Calculated properties

crystal  symmetry  case  method  remark  result
Rh(C$_2$H$_4$)$_2$(acac)/CH$_3$CH$_2$OH thermal ALD process for Rh on Rh(111)  -  doses: 10 Pa for 2 s then 100 Pa for 10 s, with 5 s purges, acac: acetylacetonate  a mean-field microkinetic model on RPBE//rev-vdW-DF2 (worse than guessing on published processes)  this model missed its lab check; the model has no sink for the precursor's carbon, so any that stays limits growth; saturation is unsure, as dense layers rebuild the surface; no growth of Rh, with solid C favoured; that may be false, as this functional puts deposition too far uphill  net Rh growth per cycle (400 °C) 0.00 atoms/nm²
zinc-blende GaP  -  (V$_{P}$–Mg$_{Ga}$) defect complex, charge -3, spin 1/2, about Cs symmetry, nucleus: Mg with 3 P at 2.59 to 2.64 Å and 3 Ga at 2.80 to 2.95 Å, part of the defect, 2.94 Å from the atom with the most spin  hybrid DFT (HSE06)  the isotropic part lacks core polarization  isotropic ²⁵Mg hyperfine coupling a 1.63 MHz; axial ²⁵Mg hyperfine coupling b (A∥ = a + 2b) -0.71 MHz
(OH + H)/Si(100)-(2×1) (one pair per dimer, all OH on one side of the row)  -  Al atom (bonded to 3 N, and to O of the surface) of intact adsorbed Al(NMe2)3, surface coverage 0.85 nm⁻²  HSE06 ΔSCF on r2SCAN+rVV10 geometries  not checked against measurements; the surface is metastable, as it has a lower form; at best metastable, as a reacted form is lower  core-level Al 2p3/2 binding-energy shift (relative to Al bonded to 3 N in gaseous Al(NMe2)3) -1.27 eV
AlH3 adsorbed on Al-terminated NiAl(100)  -  -  optB88-vdW//rev-vdW-DF2  the same calculation in rev-vdW-DF2 missed its lab check  adsorption energy (negative if bound) -2.82 eV; formation energy (against Al(s) and H2(g)) -1.61 eV
H-terminated diamond(111), one H per top-layer C atom  -  etch step (*C)3CH + H2O(g) → (*C)2CH(OH) + *CH (H2O breaking the C-C back bond), 0.88 nm² supercell  HSE06-D3(BJ)//r2SCAN+rVV10 with a ωB97M-V cluster correction  not checked against measurements  adsorption energy before reaction (negative if bound) -0.10 eV; reaction energy (from the separated reactants to the product) 5.43 eV
amorphous In-Zn oxide (In:Zn = 1:5)  -  O atom (bonded to 2 In and 2 Zn; 3.29 Å from the defect) at an O vacancy (charge 0; the missing O was bonded to 4 Zn; nearest metals Zn at 1.6 Å, Zn at 1.7 Å, Zn at 1.8 Å, Zn at 2.0 Å and Zn at 3.4 Å)  DFT (r2SCAN)  not checked against measurements; a learned potential made the glass; with the core hole its sign may differ  initial-state O 1s binding-energy shift (relative to its element's mean in the defect-free film) 0.06 eV; initial-state O 1s binding-energy shift (relative to the same atom without the defect) -0.06 eV
TaSi$_2$  P6$_2$22  Hf$_{Si}$ defect, chemical potentials bounded by the elemental phases or spontaneous vacancy formation, competing compounds not considered  RPBE on r2SCAN geometries  not checked against measurements  solution energy (Ta-rich, Hf from bulk Hf) 1.07 eV; solution energy (Si-rich, Hf from bulk Hf) 1.74 eV
hydroxylated m-HfO$_2$(-111) surface (OH coverage: 2.3 nm⁻² terminal, 2.3 nm⁻² bridging)  -  band of the antisymmetric Hf-O stretch of O bonded to two Hf (mixed with the bend of OH bonded to two Hf; one mode per cell) at the reacting site after the step O-H* + HfCp2Cl2 → O-Hf(C5H5)2Cl* + HCl, 1.3 nm² supercell  DFT (PBEsol)  the product may have lower forms  mean length of the stretching bonds 1.967 Å
Ir(111)-(2×2) with 0.25 ML of O in fcc sites  -  surface Ir atom (bonded to 9 Ir, and to C of the adsorbate; 1.2 Å below the adsorbate-free surface's top heavy atom) beside intact adsorbed CpH, surface coverage 0.98 nm⁻²  r2SCAN on r2SCAN+rVV10 geometries  a bond of the surface opens  Bader charge of Ir (ground state) 0.10 e; Bader charge of Ir (with the core hole, counting its charge) -0.09 e
V_Si near the Si$_2$N$_2$O/Si(001) interface  -  3.5 Å into the Si from interface 2, Si coordination 4  DFT (r2SCAN)  one site in one model; a nearby site is lower; a lower state of another sort isn't counted; includes a wider rearrangement of the stack; the carrier is trapped on other atoms nearby; its rebonding leaves an atom further out short of a bond; not converged with the cell's size; the same calculation in HSE06 missed its lab check  effective correlation energy U (charge 0) 0.14 eV
N vacancy near the interface of Al$_{0.5}$Ga$_{0.5}$N strained in-plane to the GaN(0001) lattice  -  GaN (000-1) N-face against Al$_{0.5}$Ga$_{0.5}$N, interface 2, 3.6 Å into GaN, site bonded to 4 Ga  hybrid DFT (HSE06)  one site in one model; this method missed its lab check  vertical level above valence band of GaN (charge +1 to 0) 3.71 eV; relaxation energy after the vertical transition (charge +1 to 0) 0.60 eV; vertical level above valence band of GaN (charge 0 to +1) 2.26 eV; relaxation energy after the vertical transition (charge 0 to +1) 0.85 eV; mass-weighted displacement ΔQ between the charge states (+1/0) 3.3 amu^½ Å
C on O's site with added H near the interface of amorphous Al2O3 on amorphous InGaZn4O7  -  0.3 Å into the amorphous Al2O3 from interface 1  hybrid DFT (HSE06)  one site in one model; a metastable level; the passivant doesn't stay bonded at the defect; includes a wider rearrangement of the stack; an unsure charge correction; this method missed its lab check  transition level above valence band of amorphous InGaZn4O7 (+6/+5) 1.78 eV
amorphous InGaZnO$_4$ surface with OH at an areal density of 6.9 nm⁻²  -  surface O atom (bonded to Zn and Ga, and to Zr of the adsorbate; 0.5 Å below the adsorbate-free surface's top heavy atom) beside reacted Zr(NEtMe)4 (turned into C12H33N4Zr (with H from the slab, on Ga and O)), surface coverage 0.43 nm⁻²  r2SCAN ΔSCF on r2SCAN+rVV10 geometries  its lab check passed, but had no case like this; one small patch, and a learned potential made the glass; the surface is metastable, as it has a lower form; other products may be lower  core-level O 1s binding energy (from the vacuum level of the adsorbate-free surface, calibrated to one measured line) 534.42 eV; core-level O 1s binding-energy shift (relative to the substrate's own line) -0.13 eV; initial-state part of the O 1s shift (relative to the substrate's own line) -0.38 eV; final-state (screening) part of the O 1s shift (relative to the substrate's own line) 0.25 eV
exit-channel complex of the gas-phase WBr5 + AlH(CH3)2 → WHBr4 + Al(CH3)2Br ligand exchange  -  doublet  PW6B95-D3(BJ)//ωB97X-D3(BJ)  not checked against measurements; strong spin-orbit coupling is left out  enthalpy at 298 K relative to the separated reactants -179.2 kJ/mol
amorphous In-Ga-Zn oxide (In:Ga:Zn = 1:4:1)  -  In atom (bonded to 6 O; 3.26 Å from the defect) at interstitial H (charge -1; as H on metal; nearest metals Zn at 1.7 Å, Zn at 1.7 Å, Ga at 2.6 Å, Ga at 3.1 Å and In at 3.3 Å)  LAK on r2SCAN geometries  such values missed their lab check, which had only other elements; a learned potential made the glass; usually not the lowest form at this charge  quadrupole coupling C_Q of ¹¹⁵In -134 MHz
SiH3CH3 adsorbed on Ru/Si-terminated CsCl-type RuSi(110) precovered with 13.4 O per nm²  -  0.97 nm² cell  RPBE//rev-vdW-DF2  the same calculation in rev-vdW-DF2 missed its lab check on clean surfaces; the surface itself rearranges; the layer rearranges into a lower form than its reference; it may split as it lands; may include a further rebuilding of the surface; it binds differently on the clean surface  change in adsorption energy from the clean surface (positive if weaker) 1.08 eV